Simulation summary

Within r²SCAN+rVV10, the (2-1-13) surface of Ag6MnCl12 (R-3) is found to have a work function of 6.98 eV.